Calculated properties

amorphous InGaZnO4 with a low mass density of 4.75 g cm⁻³, O atom (bonded to 2 In, 1 Ga and 1 Zn; 3.91 Å from the defect) at interstitial H (charge +1; as a hydroxyl; nearest metals In at 2.6 Å, In at 2.6 Å, In at 3.0 Å, Ga at 3.0 Å and Zn at 3.3 Å) by r²SCAN (remark: not checked against measurements; a learned potential made the glass; without the cell's charged background, about 0.2 eV higher per unit of positive charge; with the core hole its sign may differ) → initial-state ΔBE(O 1s) vs. the O mean in the defect-free film 0.25 eV, ΔEB(O 1s, initial state) with respect to the same site in the defect-free cell 0.35 eV